Simulation summary

LAK on r2SCAN geometries predicts that an O atom (bonded to 1 In, 1 Ga and 1 Zn; 3.24 Å from the defect) at interstitial H (charge -1; as a hydroxyl; nearest metals Zn at 2.5 Å, Ga at 2.6 Å, Ga at 2.6 Å, Zn at 2.7 Å and In at 3.0 Å) in amorphous InGaZnO4 (remark: such values missed their lab check; a learned potential made the glass; it may ionize in a larger cell; metals trap two of the electrons, and in HSE06 such forms are almost never as stable as charge +1; includes a lasting rearrangement of the glass) has an electric quadrupole coupling constant C_Q of the O-17 nucleus of -3.19 MHz.